First-principles data

At the HSE06 level, Ti3Pt2Si (space group P4/mmm) shows a bulk modulus of 192 GPa.
According to LDA, Cd2Hg2SSe3 (space group P3m1) has a bulk modulus of 59 GPa.